| Compound | Symmetry | System | Method | Volume [Å³ per atom] |
|---|---|---|---|---|
| SbRh3 | #221 | +1.2% (001) biaxial strain | OFR2 | 15 |
| ScAl3N4 | P3m1 | +0.5% biaxial strain in the (0001) plane | PET-MAD-S 1.6 (machine-learned potential) | 11 |